DFT results

formula	space group	system	method	remark	result	expt.
Au3ScO6	P-1	Cl incorporated on the O sublattice (Cl_O), site multiplicity 2, Wyckoff letter i, coordinates 0.24, 0.69, 0.15	r2SCAN with HSE06 band edges	-	trap level Et − Ev (+1/0) 1.72 eV; trap depth Ec − Et (+1/0) 0.82 eV; trap level Et − Ev (0/-1) 2.25 eV; trap depth Ec − Et (0/-1) 0.29 eV	-
Si	-	substitutional Se atom (Se_Si)	r2SCAN with HSE06 band edges	further charges may be stable	trap level Et − Ev (+2/+1) 0.43 eV; trap depth Ec − Et (+2/+1) 0.72 eV; trap level Et − Ev (+1/0) 0.86 eV; trap depth Ec − Et (+1/0) 0.28 eV	Si (Fd-3m): defect level below the conduction band 0.3 eV (for Se, double donor, D0 to D+, DLTS), defect level below the conduction band 593.3 meV (for Se, double donor, +/2+, isolated, ground state 1s(A1)), defect level below the conduction band 0.3 eV (for Se, donor, neutral substitutional Se (B-center), DLTS), defect level below the conduction band 306.7 meV, or 0.3067 eV (for Se, donor, optical ionisation energy)
Zn3BeSe4	I-42m	antisite Zn on the Se sublattice (Zn_Se)	r2SCAN with HSE06 band edges	-	trap level Et − Ev (-1/-2) 2.91 eV; trap depth Ec − Et (-1/-2) 0.07 eV	-
Sr2ZnSbP	P21/m	P vacancy	DD-RSH-CAM	further charges may be stable	trap level Et − Ev (+1/0) 1.10 eV; trap depth Ec − Et (+1/0) 0.03 eV	-
Al4SiO8	C2/m	N on O's site, site 4i at 0.36 0 0.54	hybrid DFT (HSE06)	-	trap level Et − Ev (0/-1) 1.88 eV; trap depth Ec − Et (0/-1) 4.75 eV	-
C-type Sc2O3	-	pair made of Al incorporated on the Sc sublattice and the O vacancy (Al_Sc–V_O)	PBE0	at or just beyond a band edge in HSE06	trap level Et − Ev (-1/-2) 6.10 eV; trap depth Ec − Et (-1/-2) 0.35 eV	-
Hg2GeSiAs4	I-4	Li on Hg's site, site 2c at 0 0.5 0.25	hybrid DFT (HSE06)	-	trap level Et − Ev (0/-1) 0.04 eV; trap depth Ec − Et (0/-1) 0.05 eV	-
HgIn4As4Se	R3m	O on As's site, site 3a at 0 0 0.05	hybrid DFT (HSE06)	-	trap level Et − Ev (+1/0) 0.30 eV; trap depth Ec − Et (+1/0) 0.00 eV	-
monoclinic NaSbS2	-	Na vacancy (V_Na)	r2SCAN with HSE06 band edges	-	trap level Et − Ev (0/-1) 0.02 eV; trap depth Ec − Et (0/-1) 1.56 eV	-
ordered Hf0.5Zr0.5O2	Pc	pair made of C incorporated on the O sublattice and La incorporated on the Zr sublattice (C_O–La_Zr), ordered alloy	PBE0	-	trap level Et − Ev (+1/0) 3.57 eV; trap level Et − Ev (0/-1) 3.65 eV; trap level Et − Ev (-1/-3) 4.14 eV	-
double perovskite Sr2NdTaO6	-	O vacancy (V_O), Wyckoff position 4e at (0.18, 0.04, 0.27)	r2SCAN with HSE06 band edges	further charges may be stable; 4f levels left out	trap level Et − Ev (+2/+1) 3.52 eV; trap depth Ec − Et (+2/+1) 1.75 eV; trap level Et − Ev (+1/0) 4.41 eV; trap depth Ec − Et (+1/0) 0.86 eV	-
Li3TlTiS4	P-43m	S vacancy (V_S)	hybrid DFT (HSE06)	further charges may be stable	trap level Et − Ev (+2/+1) 0.58 eV; trap depth Ec − Et (+2/+1) 3.02 eV; trap level Et − Ev (+1/0) 2.82 eV; trap depth Ec − Et (+1/0) 0.79 eV	-